First-principles data

Task: estimate the r2SCAN + spin-orbit coupling result for Nb2CoPt5 (space group Amm2).
Answer: magnetocrystalline anisotropy energy per unit volume 2.42 MJ/m³ and anisotropy energy E_ani 1.8 meV per magnetic atom

Q: What does DFT-r2SCAN give for monoclinic Sn5In2Ca4 (space group No. 10)?
A: The average net Bader charge per Ca atom is 1.31 e, the average net Bader charge per In atom is -0.65 e and the average net Bader charge per Sn atom is -0.79 e.

Q: What does r2SCAN+U+rVV10 give for serpentine Ni3Ge2O9H4 (space group No. 157)?
A: The valence band effective density of states Nv at 300 K is 2.4e+20 cm^-3, the spacing between the uppermost valence band and the next one of like spin is 0.00 eV and the energy offset to the valence-band maximum of the other spin channel is 0.94 eV.

Task: estimate the DFT-r2SCAN result for tetragonal Tc2PuGe2C (space group No. 123).
Answer: net magnetization 0.91 μB/atom

Task: estimate the r2SCAN + spin-orbit coupling result for CsRb2Hg2Br7 (space group I4/mmm).
Answer: spin-splitting energy ΔE (VB) 0.00 meV, k-linear spin-splitting coefficient of the valence band 0.00 eV Å, conduction-band spin splitting Δc 0.00 meV and CB spin-splitting coefficient α 0.00 eV Å

Q: What does DFT-r2SCAN give for orthorhombic ZnLiP3O9 (space group No. 19)?
A: The elastic tensor component C11 is 158 GPa, the elastic tensor component C12 is 65.9 GPa, the elastic tensor component C13 is 58.4 GPa, the elastic tensor component C22 is 146 GPa, the elastic tensor component C23 is 47.9 GPa and the elastic tensor component C33 is 134 GPa.

Task: estimate the DFT-r2SCAN result for triclinic C16H10BrNO4 (space group No. 2).
Answer: non-SOC r2SCAN band gap 2.02 eV

Q: What does r2SCAN shifted to the HSE06 gap give for monoclinic LaAgC2O6 (space group No. 15)?
A: The energy at which direct absorption first reaches 1 per micrometre is 5.51 eV, the calculated absorption onset relative to the band gap is 0.55 eV, the energy at which direct absorption first reaches 10 per micrometre is 6.70 eV, the 589 nm absorption coefficient due to k-conserving transitions is 0.00 per μm and the ideal PCE at 0.5 μm absorber thickness (direct transitions only) is 0.0 %.